crystal & symmetry & system & lab value & method & result \\
\hline
rutile TiO2 & P42/mnm & +1% biaxial strain in the (001) plane & unstrained TiO2 (rutile type, P42/mnm): a = 4.6, c = 2.94 Å; unstrained TiO2 (rutile, P42/mnm): density = 4.17 g/cm³ (given as specific gravity) & r²SCAN & lattice constant a 4.643 Å; cell length c 2.936 Å; density 4.192 g/cc; average distance from each atom to its closest neighbor 1.947 Å; shortest O–X distance (X in the first shell) 1.947 Å; longest O–neighbour distance in the first coordination sphere 2.004 Å \\
ordered Al0.5Ga0.5N & P4/mmm & - & - & GGA-PBEsol & second-order elastic constant C33 398.5 GPa; second-order elastic constant C44 254.4 GPa \\
yttrium lutetium aluminum oxide YLuAl2O6 & P-3m1 & - & - & r²SCAN & directionally averaged hole effective mass (harmonic mean) 1.206 m_0 \\
ZrPtS2Se2 & Pm & - & - & r2SCAN+rVV10 & directionally averaged hole effective mass (harmonic mean) 0.696 m_0 \\